| crystal | case | method | remark | result |
|---|---|---|---|---|
| amorphous phase of In-Ga-Zn-O with 1:3:2 cation stoichiometry | O atom (bonded to 4 Zn; 3.80 Å from the defect) at interstitial H (charge +1; as a hydroxyl; nearest metals Ga at 2.5 Å, Zn at 2.6 Å, Zn at 2.6 Å, Zn at 2.7 Å and Zn at 2.7 Å) | DFT-r2SCAN | not checked against measurements; a learned potential made the glass; without the cell's charged background, about 0.2 eV higher per unit of positive charge; with the core hole its sign may differ | initial-state O 1s core-level shift (CLS) from the mean O binding energy in the defect-free film 0.38 eV; initial-state O 1s core-level shift (CLS) from the same atom's binding energy in the pristine structure 0.11 eV |
| amorphous phase of In-Ga-Zn-O with 2:2:1 cation stoichiometry | O atom (bonded to 1 In, 1 Ga and 1 Zn; 3.18 Å from the defect) at interstitial H (charge +1; as a hydroxyl; nearest metals Ga at 2.5 Å, Zn at 2.6 Å, In at 2.8 Å, In at 2.8 Å and In at 3.0 Å) | DFT-r2SCAN | not checked against measurements; a learned potential made the glass; without the cell's charged background, about 0.2 eV higher per unit of positive charge; with the core hole its sign may differ | initial-state O 1s core-level shift (CLS) from the mean O binding energy in the defect-free film -0.20 eV; initial-state O 1s core-level shift (CLS) from the same atom's binding energy in the pristine structure 0.01 eV |
| amorphous In-Ga oxide (In:Ga = 1:1) | O atom (neighbours In at 2.11 Å (which has 5 O), In at 2.14 Å (6 O), In at 2.19 Å (5 O), In at 2.55 Å (5 O); 3.18 Å from the defect) at an O vacancy holding one H (charge +1; as H on metal; the missing O was bonded to 3 In; nearest metals In at 2.0 Å, In at 2.2 Å, In at 2.5 Å, Ga at 3.4 Å and In at 3.4 Å) | DFT-r2SCAN | not checked against measurements; a learned potential made the glass; without the cell's charged background, about 0.2 eV higher per unit of positive charge; with the core hole its sign may differ | initial-state O 1s core-level shift (CLS) from the mean O binding energy in the defect-free film 0.36 eV; initial-state O 1s core-level shift (CLS) from the same atom's binding energy in the pristine structure 0.50 eV |
| amorphous phase of In-Ga-Zn-O with 1:3:6 cation stoichiometry | O atom (bonded to 4 Zn; 3.08 Å from the defect) at interstitial H (charge -1; as a hydroxyl; nearest metals Zn at 2.4 Å, Zn at 2.7 Å, In at 2.7 Å, In at 2.7 Å and In at 2.8 Å) | DFT-r2SCAN | not checked against measurements; a learned potential made the glass; metals trap two of the electrons, and in HSE06 such forms are almost never as stable as charge +1; includes a lasting rearrangement of the glass; without the cell's charged background, about 0.2 eV higher per unit of positive charge; with the core hole its sign may differ | initial-state O 1s core-level shift (CLS) from the mean O binding energy in the defect-free film 0.43 eV; initial-state O 1s core-level shift (CLS) from the same atom's binding energy in the pristine structure 0.39 eV |
| amorphous phase of In-Ga-Zn-O with 5:1:3 cation stoichiometry | O atom (bonded to 2 In and 2 Zn; 3.21 Å from the defect) (the lower in shift of 2 such) at an O vacancy holding one H (charge +1; as H on metal; the missing O was bonded to 3 In and 1 Zn; nearest metals Zn at 1.8 Å, In at 2.2 Å, In at 2.3 Å, In at 2.5 Å and In at 3.6 Å) | DFT-r2SCAN | not checked against measurements; a learned potential made the glass; without the cell's charged background, about 0.2 eV higher per unit of positive charge; with the core hole its sign may differ | initial-state O 1s core-level shift (CLS) from the mean O binding energy in the defect-free film -0.25 eV; initial-state O 1s core-level shift (CLS) from the same atom's binding energy in the pristine structure -0.13 eV |
| amorphous InGaO_x (In/Ga = 2/1) | O atom (bonded to 3 In and 1 Ga; 2.71 Å from the defect) at interstitial H (charge -1; as H on metal; nearest metals In at 1.9 Å, In at 2.0 Å, In at 2.4 Å, Ga at 2.7 Å and Ga at 3.2 Å) | DFT-r2SCAN | not checked against measurements; a learned potential made the glass; usually not the lowest form at this charge; without the cell's charged background, about 0.2 eV higher per unit of positive charge; with the core hole its sign may differ | initial-state O 1s core-level shift (CLS) from the mean O binding energy in the defect-free film 0.28 eV; initial-state O 1s core-level shift (CLS) from the same atom's binding energy in the pristine structure 0.08 eV |
| reduced-density amorphous InGaZnO4 (ρ = 5.24 g cm⁻³) | O atom (neighbours Ga at 1.92 Å (which has 4 O), Ga at 1.94 Å (4 O), Zn at 2.00 Å (3 O), Zn at 2.34 Å (4 O); 2.68 Å from the defect) at an O vacancy (charge 0; the missing O was bonded to 2 In and 2 Zn; nearest metals In at 1.7 Å, Zn at 1.9 Å, In at 2.1 Å, Zn at 2.1 Å and Ga at 3.4 Å) | DFT-r2SCAN | not checked against measurements; a learned potential made the glass; with the core hole its sign may differ | initial-state O 1s core-level shift (CLS) from the mean O binding energy in the defect-free film 0.64 eV; initial-state O 1s core-level shift (CLS) from the same atom's binding energy in the pristine structure 0.52 eV |
| amorphous phase of In-Ga-Zn-O with 2:1:1 cation stoichiometry | O atom (bonded to 3 In and 1 Zn; 2.69 Å from the defect) at an O vacancy holding one H (charge +1; as H on metal; the missing O was bonded to 3 In and 1 Zn; nearest metals In at 1.9 Å, In at 2.5 Å, Zn at 2.6 Å, In at 2.7 Å and In at 3.3 Å) | DFT-r2SCAN | not checked against measurements; a learned potential made the glass; includes a lasting rearrangement of the glass; without the cell's charged background, about 0.2 eV higher per unit of positive charge; with the core hole its sign may differ | initial-state O 1s core-level shift (CLS) from the mean O binding energy in the defect-free film -0.14 eV; initial-state O 1s core-level shift (CLS) from the same atom's binding energy in the pristine structure 0.28 eV |
| amorphous InZnO_x (In/Zn = 1/1) | O atom (bonded to 2 In and 2 Zn; 2.88 Å from the defect) at an O vacancy holding two H (charge +2; as one H on metal and a hydroxyl; the missing O was bonded to 2 In and 1 Zn; nearest metals Zn at 1.9 Å, In at 2.0 Å, In at 2.3 Å, In at 3.2 Å and In at 3.4 Å) | DFT-r2SCAN | not checked against measurements; a learned potential made the glass; without the cell's charged background, about 0.2 eV higher per unit of positive charge; with the core hole its sign may differ | initial-state O 1s core-level shift (CLS) from the mean O binding energy in the defect-free film 0.12 eV; initial-state O 1s core-level shift (CLS) from the same atom's binding energy in the pristine structure 0.19 eV |
| amorphous phase of In-Ga-Zn-O with 3:1:2 cation stoichiometry | O atom (bonded to 3 In; to 3 In and 1 Zn without the defect; 2.66 Å from the defect) at an O vacancy holding one H (charge +1; as H on metal; the missing O was bonded to 2 In and 2 Zn; nearest metals Zn at 1.9 Å, In at 2.1 Å, In at 2.9 Å, Zn at 3.1 Å and Ga at 3.1 Å) | DFT-r2SCAN | not checked against measurements; a learned potential made the glass; without the cell's charged background, about 0.2 eV higher per unit of positive charge; with the core hole its sign may differ | initial-state O 1s core-level shift (CLS) from the mean O binding energy in the defect-free film -0.57 eV; initial-state O 1s core-level shift (CLS) from the same atom's binding energy in the pristine structure -0.19 eV |
| amorphous phase of In-Ga-Zn-O with 2:1:2 cation stoichiometry | O atom (bonded to 3 In and 1 Zn; to 2 In and 1 Zn without the defect; 2.61 Å from the defect) at interstitial H (charge -1; as H on metal; nearest metals In at 1.8 Å, Zn at 1.8 Å, In at 3.0 Å, Zn at 3.1 Å and Zn at 3.2 Å) | DFT-r2SCAN | not checked against measurements; a learned potential made the glass; usually not the lowest form at this charge; without the cell's charged background, about 0.2 eV higher per unit of positive charge; with the core hole its sign may differ | initial-state O 1s core-level shift (CLS) from the mean O binding energy in the defect-free film -0.57 eV; initial-state O 1s core-level shift (CLS) from the same atom's binding energy in the pristine structure -0.03 eV |
| amorphous phase of In-Ga-Zn-O with 10:1:1 cation stoichiometry | O vacancy holding two H (charge +2) | DFT-r2SCAN | not checked against measurements; a learned potential made the glass; without the cell's charged background, about 0.2 eV higher per unit of positive charge; with the core hole its sign may differ | site-averaged initial-state chemical shift of the O 1s binding energy (mean for O up to 4 Å from the defect, OH groups excluded, relative to their own defect-free values, 4 defect sites) 0.17 eV; ΔBE(O 1s) (initial state, with defect minus without for the same atoms, mean over non-OH O at r ≤ 4 Å from the defect, min over 4 sites) 0.11 eV; O 1s core-level shift ΔE_B in the initial-state approximation, averaged over O within 4 Å of the defect excluding hydroxyl groups and referenced to those atoms without the defect (highest value among 4 sites) 0.21 eV |
| amorphous phase of In-Ga-Zn-O with 1:1:4 cation stoichiometry | O atom (bonded to 1 In and 3 Zn; 2.84 Å from the defect) at interstitial H (charge -1; as H on metal; nearest metals Zn at 1.7 Å, Zn at 1.8 Å, Zn at 2.2 Å, Zn at 2.7 Å and Zn at 2.9 Å) | DFT-r2SCAN | not checked against measurements; a learned potential made the glass; usually not the lowest form at this charge; without the cell's charged background, about 0.2 eV higher per unit of positive charge; with the core hole its sign may differ | initial-state O 1s core-level shift (CLS) from the mean O binding energy in the defect-free film -0.07 eV; initial-state O 1s core-level shift (CLS) from the same atom's binding energy in the pristine structure 0.02 eV |
| amorphous Ga2O3 | O atom (bonded to 3 Ga; 3.95 Å from the defect) (the lower in shift of 2 such) at an O vacancy holding one H (charge +1; as H on metal; the missing O was bonded to 4 Ga; nearest metals Ga at 1.8 Å, Ga at 2.1 Å, Ga at 2.2 Å, Ga at 2.3 Å and Ga at 3.4 Å) | DFT-r2SCAN | not checked against measurements; a learned potential made the glass; without the cell's charged background, about 0.2 eV higher per unit of positive charge; with the core hole its sign may differ | initial-state O 1s core-level shift (CLS) from the mean O binding energy in the defect-free film 0.42 eV; initial-state O 1s core-level shift (CLS) from the same atom's binding energy in the pristine structure 0.04 eV |
| amorphous phase of In-Ga-Zn-O with 2:1:3 cation stoichiometry | O atom (bonded to 4 Zn; 3.17 Å from the defect) at an O vacancy (charge 0; the missing O was bonded to 2 In, 1 Ga and 1 Zn; nearest metals Ga at 1.7 Å, In at 2.1 Å, In at 2.4 Å, Zn at 2.7 Å and Zn at 2.9 Å) | DFT-r2SCAN | not checked against measurements; a learned potential made the glass; it may ionize in a larger cell; with the core hole its sign may differ | initial-state O 1s core-level shift (CLS) from the mean O binding energy in the defect-free film 0.42 eV; initial-state O 1s core-level shift (CLS) from the same atom's binding energy in the pristine structure 0.14 eV |
| amorphous InZnO_x (In/Zn = 2/1) | O atom (bonded to 3 In and 1 Zn; 3.49 Å from the defect) at interstitial H (charge -1; as H on metal; nearest metals Zn at 1.7 Å, In at 1.8 Å, Zn at 3.0 Å, In at 3.2 Å and In at 3.3 Å) | DFT-r2SCAN | not checked against measurements; a learned potential made the glass; usually not the lowest form at this charge; without the cell's charged background, about 0.2 eV higher per unit of positive charge; with the core hole its sign may differ | initial-state O 1s core-level shift (CLS) from the mean O binding energy in the defect-free film 0.11 eV; initial-state O 1s core-level shift (CLS) from the same atom's binding energy in the pristine structure 0.15 eV |